{"compound": "Ti substituting for Si at the asymmetric 82° grain boundary (-1 3 -2)/(-1 0 1) in C54 TiSi2", "system": "lowest arrangement found, 9.93 antisite atoms per nm², with a the shortest axis and c the longest", "method": "r2SCAN", "remark": "not checked against measurements; a lower structure may exist; may depend on the cell's size", "mean segregation energy per antisite atom (segregated state minus substitutional state in bulk TiSi2) [eV]": -1.36}